- H2S adsorbed on silanol-terminated α-cristobalite SiO2(101), 4.9 single (non-geminal) silanols per nm², undissociated, 0.61 molecules/nm²: CCSD(T)-corrected RPA+rSE//r²SCAN+rVV10 (remark: this method missed its lab check) adsorption energy, defined as E(adsorbate/surface) − E(surface) − E(free adsorbate) -0.34 eV